{"formula": "amorphous In-Ga-O with In:Ga = 1:5", "case": "O atom (bonded to 1 In and 2 Ga; 2.59 Å from the defect) at an O vacancy holding one H (charge +1; as H on metal; the missing O was bonded to 4 Ga; nearest metals Ga at 1.9 Å, Ga at 2.2 Å, Ga at 2.3 Å, Ga at 2.5 Å and Ga at 3.3 Å)", "xc": "LAK on r2SCAN geometries", "remark": "such values missed their lab check; a learned potential made the glass", "quadrupole coupling C_Q of ¹⁷O [MHz]": 5.70}
{"formula": "amorphous InGaZnO_x (In/Ga/Zn molar ratio 1/3/6)", "case": "O atom (bonded to 1 In, 1 Ga and 1 Zn; 3.30 Å from the defect) at an O vacancy (charge +2; the missing O was bonded to 4 Zn; nearest metals Zn at 2.1 Å, Zn at 2.6 Å, Zn at 2.8 Å, Zn at 2.9 Å and Ga at 3.5 Å)", "xc": "HSE06 on r2SCAN geometries", "remark": "such values missed their lab check; a learned potential made the glass", "quadrupole coupling C_Q of ¹⁷O [MHz]": 5.32}
{"formula": "amorphous Ga-Zn-O with Ga:Zn = 2:1", "case": "O atom (bonded to 1 Ga and 3 Zn at 1.87 to 2.10 Å), defect-free, quenched sample 3", "xc": "r2SCAN with semicore states", "remark": "such values missed their lab check; a learned potential made the glass", "quadrupole coupling C_Q of ¹⁷O [MHz]": -3.79}
{"formula": "amorphous In-Ga-O with In:Ga = 2:1", "case": "O atom (bonded to 4 In; 3.81 Å from the defect) at an O vacancy holding one H (charge -1; as H on metal; the missing O was bonded to 2 In and 1 Ga; nearest metals Ga at 1.6 Å, In at 1.9 Å, In at 2.4 Å, In at 3.1 Å and Ga at 3.1 Å)", "xc": "HSE06 on r2SCAN geometries", "remark": "such values missed their lab check; a learned potential made the glass; metals trap two of the electrons, and in HSE06 such forms are almost never as stable as charge +1", "quadrupole coupling C_Q of ¹⁷O [MHz]": 1.87}
{"formula": "amorphous Ga-Zn oxide (Ga:Zn = 1:5)", "case": "O atom (bonded to 4 Zn; 3.08 Å from the defect) at an O vacancy holding two H (charge 0; as two H on metals; the missing O was bonded to 1 Ga and 3 Zn; nearest metals Zn at 1.6 Å, Ga at 2.0 Å, Zn at 2.2 Å, Zn at 2.3 Å and Ga at 3.3 Å)", "xc": "HSE06 on r2SCAN geometries", "remark": "such values missed their lab check; a learned potential made the glass", "quadrupole coupling C_Q of ¹⁷O [MHz]": -2.03}
{"formula": "amorphous InGaZnO_x (In/Ga/Zn molar ratio 1/4/1)", "case": "O atom (bonded to 1 In, 1 Ga and 1 Zn; 3.59 Å from the defect) at an O vacancy holding one H (charge -1; as H on metal; the missing O was bonded to 1 In, 1 Ga and 1 Zn; nearest metals Ga at 1.5 Å, In at 1.8 Å, Zn at 2.3 Å, In at 3.4 Å and Ga at 3.6 Å)", "xc": "r2SCAN", "remark": "such values missed their lab check; a learned potential made the glass; metals trap two of the electrons, and in HSE06 such forms are almost never as stable as charge +1", "quadrupole coupling C_Q of ¹⁷O [MHz]": 5.05, "field-gradient asymmetry η": 0.44}
{"formula": "amorphous Ga-Zn oxide (Ga:Zn = 1:2)", "case": "O atom (of a hydroxyl; neighbours Zn at 1.91 Å (which has 4 O), Zn at 1.96 Å (4 O); H at 0.984 Å; 0.98 Å from the defect) at interstitial H (charge +1; as a hydroxyl; nearest metals Zn at 2.3 Å, Zn at 2.4 Å, Ga at 2.5 Å, Zn at 2.8 Å and Zn at 3.0 Å)", "xc": "LAK on r2SCAN geometries", "remark": "such values missed their lab check; a learned potential made the glass", "quadrupole coupling C_Q of ¹⁷O [MHz]": 6.61, "field-gradient asymmetry η": 0.47}
{"formula": "amorphous Ga-Zn-O with Ga:Zn = 5:1", "case": "O atom (of a hydroxyl; neighbours Ga at 1.89 Å (which has 4 O), Ga at 1.92 Å (4 O); H at 0.972 Å; 0.97 Å from the defect) at interstitial H (charge +1; as a hydroxyl; nearest metals Ga at 2.4 Å, Ga at 2.5 Å, Ga at 2.9 Å, Ga at 3.1 Å and Zn at 3.3 Å)", "xc": "HSE06 on r2SCAN geometries", "remark": "such values missed their lab check; a learned potential made the glass", "quadrupole coupling C_Q of ¹⁷O [MHz]": 7.34, "field-gradient asymmetry η": 0.72}